DFT results

bare W(110) versus amorphous Al2O3 with 7.2 OH per nm², initial uptake of tetrakis(dimethylamido)hafnium after the inhibitor (dimethylamino)trimethylsilane (100 Pa; a full layer wherever it stays), precursor at 10 Pa by transition-state theory on optB88-vdW//r²SCAN+rVV10 (no better than guessing on published processes) (remark: r2SCAN+rVV10 missed its lab check on sticking probabilities; first steps on ideal surfaces, not a film's selectivity; one patch of a glass that a learned potential made; the slab has a lower form; this approach missed its lab check on selectivity; uptake on W(110) may be too high) => log10(R_W(110)/R_Al2O3) for uptake at 150 °C 9.5